Computed values

| Formula | Method | Remark | Activation energy from the adsorbed reactant [eV] | ETS − E(gas-phase reactant) [eV] |
|---|---|---|---|---|
| Mo(CO)6* dissociation into Mo(CO)5* and CO* on Mo(321) | optB88-vdW//rev-vdW-DF2 | the same calculation in rev-vdW-DF2 missed its lab check | 0.02 | -4.92 |